Relaxed structures from a DFT study of interstitial Cu at the Ga core of the 30° Shockley partial in GaP (F-43m)

They can include metastable forms and reference structures, such as a clean host or a free molecule. Learned potentials proposed many of the starting structures, and made any amorphous part.

The defect in the dipole's cell (CuGa288P288, charge +2, net moment 1 μB), relaxed in r2SCAN:
577
Lattice="20.6184 -18.908 0.9328 19.5518 18.908 -0.8187 0 0 15.4207" pbc="T T T"
P 12.014 9.035 -0.34
Ga 27.617 9.835 -0.277
P 16.533 5.894 -0.171
Ga 25.432 6.681 -0.189
P 18.738 9.032 -0.157
P 25.408 9.034 -0.199
Ga 14.258 9.811 -0.225
Ga 20.964 9.815 -0.151
P 14.284 12.182 -0.208
P 21.069 2.742 -0.055
Ga 16.597 3.538 -0.104
Ga 23.279 3.535 -0.077
P 23.22 5.89 -0.137
Ga 18.762 6.673 -0.139
P 20.967 12.174 -0.122
Ga 16.528 12.959 -0.134
Ga 23.187 12.959 -0.148
P 16.591 15.325 -0.056
P 23.21 15.318 -0.079
Ga 18.837 16.128 -0.028
P 12.473 -0.443 0.142
P 18.971 -0.399 0.073
Ga 14.628 0.395 0.058
Ga 21.184 0.385 0.061
Ga 12.494 -2.808 0.277
Ga 25.827 -2.762 0.253
P 28.16 -6.691 0.4
Ga 10.315 -6.055 0.448
P 30.412 -3.497 0.419
Ga 30.399 -5.887 0.497
P 10.346 -3.743 0.454
P 8.069 -6.735 0.568
Ga 5.862 -2.791 0.684
Ga 32.679 -2.787 0.783
P 5.905 -0.414 0.819
Ga 3.757 0.422 0.922
P 32.802 -0.397 1.049
P 39.644 -0.41 1.051
Ga 37.454 0.406 1.102
P 4.059 2.77 1.149
Ga 6.33 3.537 1.217
P 6.384 5.898 1.32
Ga 33.186 3.642 1.413
P 33.204 5.976 1.462
Ga 8.639 6.649 1.504
P 9.213 -0.603 1.614
P 10.986 2.693 1.627
P 30.967 2.923 1.624
Ga 28.751 6.739 1.611
P 28.743 9.08 1.63
Ga 10.893 9.835 1.567
Ga 13.215 3.525 1.737
P 13.162 5.886 1.663
P 26.555 5.91 1.732
Ga 15.4 6.672 1.742
P 15.384 9.036 1.716
Ga 24.296 9.815 1.737
P 17.724 2.746 1.848
Ga 26.593 3.556 1.793
P 19.882 5.888 1.798
Ga 22.103 6.673 1.79
P 22.077 9.03 1.774
Ga 17.62 9.815 1.768
P 17.635 12.179 1.796
P 24.293 12.17 1.762
Ga 19.867 12.965 1.815
P 24.399 2.747 1.856
Ga 19.945 3.531 1.86
P 19.917 15.327 1.892
Ga 22.145 16.128 1.877
P 15.653 -0.401 2.038
P 22.322 -0.406 1.994
P 28.88 -0.413 1.998
Ga 11.306 0.371 1.996
Ga 17.863 0.392 2
Ga 24.525 0.392 1.974
Ga 30.916 0.651 2.044
P 18.019 -16.137 2.103
Ga 20.248 -15.339 2.078
P 20.235 -3.544 2.115
Ga 15.78 -2.758 2.136
Ga 22.457 -2.764 2.124
P 20.3 -12.98 2.158
Ga 15.875 -12.166 2.209
Ga 22.533 -12.197 2.172
P 15.87 -9.816 2.239
P 22.551 -9.836 2.203
Ga 18.094 -9.038 2.2
P 18.069 -6.682 2.187
P 24.777 -6.695 2.229
Ga 20.293 -5.902 2.176
P 13.574 -3.56 2.222
P 26.972 -3.547 2.222
Ga 24.787 -9.06 2.251
Ga 13.613 -5.917 2.261
Ga 27.012 -5.916 2.303
Ga 9.189 -2.89 2.306
Ga 29.209 -2.759 2.283
P 29.277 -9.877 2.399
Ga 11.417 -9.066 2.366
P 11.404 -6.72 2.395
P 31.53 -6.689 2.455
Ga 6.955 -5.959 2.509
Ga 33.78 -5.933 2.64
P 6.973 -3.609 2.558
Ga 7.212 0.388 2.627
P 33.83 -3.557 2.71
Ga 36.095 -2.787 2.802
P 2.73 -0.411 2.855
Ga 0.538 0.404 2.906
P 36.278 -0.413 2.976
Ga 34.114 0.448 3.07
P 7.499 2.706 3.133
P 34.251 2.798 3.303
Ga 32.096 6.737 3.415
Ga 9.78 3.438 3.48
P 9.774 5.828 3.463
P 29.857 6.027 3.539
P 12.015 9.032 3.519
Ga 29.847 3.712 3.553
Ga 12.013 6.651 3.567
Ga 14.255 9.819 3.631
Ga 27.628 9.84 3.575
P 14.275 12.192 3.65
P 14.352 2.739 3.708
P 27.706 2.77 3.72
P 16.528 5.887 3.686
P 23.226 5.893 3.717
Ga 18.759 6.67 3.718
Ga 25.437 6.69 3.665
P 18.739 9.031 3.698
P 25.414 9.044 3.655
Ga 20.967 9.817 3.705
P 20.978 12.179 3.732
Ga 16.518 12.967 3.721
Ga 23.203 12.968 3.707
P 21.072 2.743 3.798
Ga 16.589 3.527 3.756
Ga 23.279 3.536 3.777
P 16.568 15.334 3.8
P 23.255 15.333 3.774
Ga 18.811 16.128 3.826
P 19.004 -0.403 3.922
P 25.597 -0.412 3.941
Ga 14.478 0.39 3.937
Ga 21.206 0.388 3.911
Ga 27.768 0.403 3.904
P 21.335 -16.138 4.001
Ga 16.929 -15.329 4.045
Ga 23.576 -15.342 4.017
Ga 19.115 -2.76 4.034
P 12.234 -0.419 4.041
P 16.964 -12.972 4.122
P 23.641 -12.983 4.103
Ga 19.192 -12.187 4.093
P 19.2 -9.829 4.125
Ga 21.43 -9.049 4.127
P 21.411 -6.689 4.113
Ga 16.955 -5.904 4.117
Ga 23.642 -5.914 4.142
P 23.587 -3.554 4.075
P 16.903 -3.548 4.06
Ga 12.441 -2.771 4.137
Ga 25.812 -2.768 4.116
Ga 25.885 -12.207 4.17
P 25.913 -9.84 4.192
Ga 14.761 -9.043 4.179
P 14.739 -6.693 4.173
P 12.546 -9.836 4.261
Ga 28.157 -9.064 4.3
P 28.165 -6.683 4.255
Ga 10.26 -5.897 4.312
Ga 30.406 -5.873 4.349
P 10.222 -3.509 4.324
P 30.428 -3.477 4.267
P 8.06 -6.717 4.423
Ga 5.935 -2.791 4.533
Ga 32.708 -2.771 4.637
P 6.184 -0.424 4.629
Ga 3.939 0.395 4.744
P 39.552 -0.407 4.905
P 32.999 -0.412 4.967
Ga 37.354 0.408 4.962
Ga 30.949 0.638 4.967
P 4.09 2.757 4.995
Ga 6.349 3.526 5.058
P 6.394 5.893 5.164
Ga 33.191 3.638 5.265
P 33.206 5.974 5.323
P 30.98 2.905 5.425
Ga 8.644 6.651 5.352
Ga 10.893 9.843 5.42
P 10.945 2.669 5.507
P 13.151 5.87 5.523
Ga 28.744 6.75 5.49
P 28.74 9.088 5.492
Ga 13.195 3.501 5.603
Ga 26.583 3.561 5.639
P 26.55 5.915 5.589
Ga 15.392 6.664 5.596
Ga 22.106 6.671 5.645
P 15.381 9.031 5.568
P 22.077 9.027 5.63
Ga 17.618 9.814 5.62
Ga 24.295 9.81 5.594
P 17.635 12.179 5.644
P 24.288 12.164 5.624
P 17.731 2.745 5.701
P 24.391 2.747 5.714
Ga 19.951 3.53 5.716
P 19.885 5.887 5.653
Ga 19.868 12.967 5.664
P 19.919 15.331 5.732
Ga 22.149 16.134 5.714
P 15.676 -0.405 5.838
P 29.016 -0.37 5.799
Ga 17.881 0.391 5.826
Ga 20.23 -15.339 5.935
P 22.299 -0.409 5.865
Ga 24.492 0.391 5.851
P 17.995 -16.138 5.962
P 20.291 -12.98 6.013
Ga 22.526 -12.192 6.029
P 18.066 -6.683 6.048
Ga 20.29 -5.904 6.035
P 13.578 -3.565 6.044
P 20.231 -3.546 5.977
Ga 15.782 -2.762 5.976
Ga 22.451 -2.766 5.984
Ga 11.178 0.362 6.046
Ga 15.875 -12.168 6.067
P 15.87 -9.817 6.099
P 22.549 -9.831 6.058
Ga 24.787 -9.054 6.108
Ga 18.093 -9.039 6.058
P 24.782 -6.689 6.084
Ga 13.618 -5.921 6.101
P 26.988 -3.532 6.073
Ga 29.225 -2.725 6.124
Ga 11.418 -9.069 6.189
P 11.408 -6.725 6.187
Ga 27.019 -5.904 6.157
P 29.28 -9.875 6.251
P 31.529 -6.68 6.311
Ga 6.949 -5.97 6.375
Ga 9.158 -2.887 6.374
Ga 33.776 -5.919 6.504
P 6.949 -3.624 6.452
P 33.819 -3.544 6.586
P 2.75 -0.402 6.638
Ga 36.084 -2.773 6.669
Ga 0.546 0.405 6.703
Ga 7.083 0.406 6.68
P 36.24 -0.402 6.882
Ga 34.045 0.446 6.984
P 7.462 2.734 7.01
P 9.156 -0.597 7.06
P 34.234 2.798 7.17
Ga 9.757 3.459 7.349
P 9.766 5.841 7.321
Ga 32.089 6.745 7.273
Ga 29.863 3.623 7.397
P 29.871 5.969 7.384
Ga 12.01 6.657 7.422
P 12.015 9.037 7.372
Ga 27.617 9.836 7.433
P 16.534 5.894 7.539
Ga 25.433 6.68 7.527
P 25.409 9.033 7.513
Ga 14.258 9.817 7.483
P 14.283 12.189 7.5
P 14.375 2.739 7.561
P 27.698 2.78 7.564
Ga 16.599 3.538 7.607
Ga 23.283 3.532 7.64
P 23.221 5.888 7.576
Ga 18.763 6.674 7.572
P 18.738 9.033 7.552
Ga 20.964 9.815 7.56
P 20.966 12.175 7.587
Ga 16.526 12.966 7.573
Ga 23.187 12.959 7.562
P 16.587 15.331 7.646
P 23.208 15.318 7.63
Ga 27.84 0.434 7.694
P 21.072 2.741 7.66
Ga 18.831 16.132 7.677
P 21.338 -16.14 7.843
P 18.976 -0.399 7.789
P 25.653 -0.402 7.767
Ga 14.629 0.395 7.77
Ga 21.191 0.385 7.783
Ga 16.91 -15.331 7.908
Ga 23.581 -15.345 7.858
P 23.643 -12.985 7.949
P 16.888 -3.541 7.918
P 23.596 -3.548 7.928
Ga 19.105 -2.756 7.892
P 12.473 -0.443 7.854
P 16.963 -12.974 7.98
Ga 19.19 -12.189 7.95
Ga 25.889 -12.216 8.018
P 19.203 -9.83 7.98
P 25.915 -9.846 8.044
Ga 14.751 -9.039 8.036
Ga 21.432 -9.048 7.984
P 14.725 -6.685 8.031
P 21.416 -6.688 7.968
Ga 16.945 -5.899 7.974
Ga 23.646 -5.91 7.996
Ga 12.495 -2.807 7.988
Ga 25.822 -2.759 7.965
P 12.527 -9.814 8.118
P 28.165 -6.682 8.11
P 30.422 -3.467 8.122
Ga 28.158 -9.065 8.154
Ga 10.315 -6.055 8.158
Ga 30.404 -5.862 8.203
P 10.347 -3.743 8.165
P 8.069 -6.734 8.278
Ga 5.862 -2.791 8.393
Ga 32.69 -2.725 8.513
P 5.902 -0.414 8.526
Ga 3.754 0.423 8.626
P 39.626 -0.406 8.748
Ga 37.426 0.404 8.795
P 32.875 -0.364 8.882
P 4.058 2.77 8.858
Ga 6.33 3.538 8.927
P 6.384 5.9 9.03
Ga 33.171 3.626 9.133
P 33.204 5.967 9.177
Ga 8.639 6.652 9.214
P 9.211 -0.603 9.324
P 10.986 2.693 9.337
P 30.955 2.911 9.314
Ga 28.752 6.746 9.323
P 28.743 9.086 9.34
Ga 10.893 9.844 9.275
Ga 13.214 3.525 9.447
P 13.162 5.887 9.373
P 26.56 5.907 9.446
P 15.384 9.036 9.423
Ga 24.296 9.815 9.449
Ga 26.608 3.55 9.513
P 19.883 5.889 9.509
Ga 15.4 6.673 9.45
Ga 22.104 6.673 9.502
P 22.077 9.031 9.485
Ga 17.62 9.817 9.476
P 17.635 12.181 9.503
P 24.292 12.171 9.473
Ga 19.866 12.967 9.524
P 28.893 -0.405 9.645
P 17.726 2.746 9.559
P 24.41 2.746 9.574
Ga 19.947 3.531 9.573
P 19.915 15.33 9.597
Ga 22.144 16.129 9.585
P 22.346 -0.403 9.716
Ga 11.304 0.371 9.707
Ga 17.866 0.392 9.714
Ga 24.559 0.391 9.701
P 18.008 -16.139 9.81
Ga 20.238 -15.341 9.785
P 20.239 -3.542 9.827
Ga 15.781 -2.757 9.847
Ga 22.462 -2.762 9.838
P 15.655 -0.4 9.75
Ga 30.943 0.633 9.804
P 20.297 -12.982 9.866
Ga 15.871 -12.169 9.922
Ga 22.531 -12.198 9.882
P 15.871 -9.818 9.95
P 22.55 -9.836 9.913
Ga 18.094 -9.038 9.91
P 18.07 -6.681 9.898
P 24.778 -6.694 9.939
Ga 20.294 -5.9 9.887
P 13.575 -3.559 9.933
P 26.974 -3.545 9.93
Ga 24.786 -9.059 9.961
Ga 13.614 -5.916 9.971
Ga 27.013 -5.912 10.011
Ga 9.189 -2.89 10.016
Ga 29.203 -2.737 9.977
P 29.278 -9.873 10.108
Ga 11.419 -9.064 10.078
P 11.405 -6.718 10.106
P 31.532 -6.678 10.162
Ga 6.955 -5.959 10.219
P 6.972 -3.608 10.268
Ga 7.209 0.388 10.335
Ga 33.784 -5.926 10.351
P 33.84 -3.555 10.42
Ga 36.107 -2.784 10.516
P 2.728 -0.41 10.558
Ga 0.534 0.405 10.605
P 36.337 -0.42 10.712
Ga 34.161 0.389 10.772
P 7.498 2.706 10.842
P 34.253 2.768 11.014
Ga 32.104 6.742 11.125
Ga 9.779 3.438 11.19
P 9.774 5.828 11.172
P 29.864 6.043 11.247
P 12.014 9.033 11.227
Ga 29.886 3.732 11.258
Ga 12.012 6.653 11.275
Ga 14.257 9.815 11.339
Ga 27.629 9.84 11.287
P 14.351 2.739 11.418
P 27.745 2.775 11.438
P 16.527 5.888 11.395
P 23.228 5.893 11.428
Ga 18.758 6.671 11.428
Ga 25.44 6.689 11.377
P 18.738 9.033 11.407
P 25.415 9.043 11.367
Ga 20.966 9.818 11.415
P 14.279 12.186 11.357
P 20.977 12.181 11.441
Ga 16.522 12.961 11.433
Ga 23.202 12.97 11.416
P 21.078 2.744 11.51
Ga 16.588 3.528 11.465
Ga 23.286 3.536 11.49
P 16.577 15.326 11.511
P 23.253 15.334 11.483
Ga 18.818 16.126 11.538
P 19.012 -0.401 11.634
Ga 14.476 0.39 11.647
Ga 21.217 0.389 11.624
Ga 27.874 0.409 11.61
P 21.332 -16.138 11.707
Ga 23.574 -15.342 11.725
Ga 19.118 -2.757 11.745
P 25.673 -0.4 11.674
Ga 16.917 -15.335 11.756
P 16.967 -12.975 11.832
P 23.641 -12.982 11.812
Ga 19.192 -12.188 11.802
P 19.203 -9.828 11.835
Ga 21.432 -9.046 11.837
P 21.416 -6.685 11.823
Ga 16.958 -5.901 11.827
P 16.906 -3.545 11.771
P 23.599 -3.546 11.787
Ga 12.441 -2.771 11.847
Ga 25.828 -2.76 11.828
P 12.232 -0.419 11.751
Ga 25.885 -12.206 11.88
P 25.915 -9.838 11.901
Ga 14.765 -9.039 11.889
P 14.742 -6.689 11.883
Ga 23.647 -5.909 11.852
P 12.55 -9.831 11.972
Ga 28.159 -9.059 12.01
P 28.17 -6.677 11.963
Ga 10.259 -5.896 12.022
P 10.221 -3.508 12.034
P 30.437 -3.456 11.972
P 8.06 -6.717 12.134
Ga 30.41 -5.856 12.055
Ga 5.934 -2.791 12.243
P 6.181 -0.424 12.338
Ga 31.067 0.714 12.271
Ga 32.729 -2.766 12.351
Ga 3.936 0.396 12.452
P 39.587 -0.411 12.622
P 33.083 -0.424 12.746
Ga 37.402 0.408 12.674
P 4.088 2.757 12.704
Ga 6.348 3.526 12.767
P 6.394 5.893 12.873
Ga 33.207 3.641 12.965
P 33.218 5.978 13.032
P 31.008 2.904 13.135
Ga 8.643 6.651 13.062
Ga 10.893 9.842 13.128
P 10.943 2.669 13.217
P 13.15 5.87 13.232
Ga 28.75 6.747 13.201
P 28.742 9.086 13.205
Ga 13.194 3.501 13.312
Ga 26.598 3.556 13.346
P 26.555 5.911 13.3
Ga 15.392 6.663 13.306
P 15.381 9.029 13.278
P 22.076 9.029 13.339
Ga 17.618 9.811 13.331
Ga 24.294 9.811 13.303
P 24.287 12.165 13.333
P 17.73 2.746 13.41
P 24.402 2.748 13.425
Ga 19.949 3.531 13.423
P 19.884 5.889 13.362
Ga 22.105 6.672 13.353
P 17.637 12.175 13.357
Ga 19.869 12.965 13.376
P 19.922 15.329 13.446
Ga 22.151 16.134 13.427
P 15.675 -0.405 13.546
Ga 17.879 0.392 13.532
Ga 20.234 -15.336 13.644
P 22.319 -0.406 13.575
P 29.188 -0.351 13.615
Ga 24.519 0.392 13.561
P 18.003 -16.136 13.67
P 20.295 -12.977 13.723
Ga 22.528 -12.189 13.738
Ga 20.294 -5.901 13.745
P 20.236 -3.543 13.687
Ga 15.782 -2.761 13.686
Ga 22.458 -2.763 13.693
Ga 15.883 -12.161 13.775
P 15.875 -9.812 13.809
P 22.552 -9.828 13.768
Ga 24.79 -9.052 13.817
Ga 18.097 -9.035 13.768
P 18.07 -6.679 13.758
P 24.787 -6.685 13.794
Ga 13.618 -5.92 13.811
P 13.577 -3.564 13.754
P 27 -3.527 13.785
Ga 29.241 -2.723 13.842
Ga 11.177 0.362 13.756
Ga 11.418 -9.067 13.898
P 11.408 -6.723 13.897
Ga 27.025 -5.901 13.866
P 29.279 -9.875 13.961
P 31.528 -6.681 14.018
Ga 6.949 -5.97 14.086
Ga 9.157 -2.887 14.084
Ga 33.782 -5.936 14.213
P 6.948 -3.624 14.162
P 33.834 -3.565 14.291
Ga 36.098 -2.788 14.383
P 2.761 -0.403 14.354
Ga 0.56 0.405 14.422
Ga 7.081 0.406 14.391
P 36.322 -0.421 14.607
Cu 31.336 -0.044 14.632
Ga 34.171 0.462 14.663
P 7.461 2.734 14.72
P 9.155 -0.596 14.771
P 34.256 2.808 14.88
P 9.765 5.84 15.03
Ga 32.091 6.747 14.974
Ga 9.757 3.458 15.059
Ga 29.876 3.609 15.09
P 29.878 5.959 15.097
Ga 12.009 6.655 15.131
P 14.374 2.739 15.27
P 27.707 2.776 15.281
Ga 27.86 0.431 15.419
P 25.668 -0.404 15.489
P 21.341 -16.139 15.555
Ga 16.931 -15.323 15.619
Ga 23.584 -15.345 15.569
P 16.887 -3.541 15.628
P 23.599 -3.547 15.639
Ga 19.104 -2.756 15.6
P 16.97 -12.968 15.69
P 23.644 -12.985 15.659
Ga 19.197 -12.185 15.66
Ga 25.889 -12.218 15.729
P 19.206 -9.826 15.691
Ga 14.752 -9.038 15.744
Ga 21.435 -9.046 15.694
P 14.725 -6.684 15.741
P 21.418 -6.686 15.678
Ga 16.945 -5.899 15.684
Ga 23.649 -5.909 15.706
P 12.527 -9.813 15.826
P 25.913 -9.848 15.755
Ga 28.155 -9.071 15.864
